Simulation summary

PBEsol predicts that W3MoO12 (space group P4mm) (+1% biaxial strain in the (001) plane) has a mean in-plane stress, positive in tension of 4.552 GPa.
PBEsol gives GeSi2N4 (space group P21/m, #11) ((001) biaxial strain, ε = -1.5%) a mean in-plane stress, positive in tension of -6.530 GPa.
PBE predicts that Ba2ZrTiO6 (space group P4/mmm) (-2% biaxial strain in the (001) plane) has a mean in-plane stress, positive in tension of -7.183 GPa.
r²SCAN gives SbNb2AsO10 (space group Pm, #6) (ε_biax = +3.6% in the (001) plane, all other strains zero) a mean in-plane stress, positive in tension of 11.33 GPa.